First-principles data

At the RPBE//rev-vdW-DF2 level, CH₃C* + O* → CH₂C* + OH* on Ru(101̄1) shows an activation energy relative to the separately adsorbed reactants of 1.61 eV.

At the rev-vdW-DF2 level, the reaction MoCp2Cl2* + Si(CH3)3* → MoCp2Cl* + SiCl(CH3)3* on Mo(110) (remark: this method missed its lab check; the barrier may be far too high, as the path may not begin at the reactant's lowest pose) shows an activation energy relative to the separately adsorbed reactants of 2.84 eV.

At the rev-vdW-DF2 level, the reaction Ir(Me-amd)* + H* → Ir* + HMe-amd* on Ir(111) (HMe-amd: N,N'-dimethylacetamidine, Me-amd: N,N'-dimethylacetamidinate) (remark: this method missed its lab check; the saddle is only one stage's, and another may be higher; DFT didn't follow the whole path) shows an activation energy relative to the separately adsorbed reactants of 1.22 eV.

At the r²SCAN+rVV10//rev-vdW-DF2 level, the reaction H2* + Cl* → HCl* + H* on Rh(111) precovered with 4.0 Cl per nm² (1.01 nm² cell) (remark: the same calculation in rev-vdW-DF2 missed its lab check on clean surfaces' barriers; a stray imaginary mode, so a lower structure may lie near; DFT didn't follow the whole path; the slab's lower magnetic state isn't used; the top lies below the separated reactants or products) shows an activation energy relative to the separately adsorbed reactants of 0.65 eV.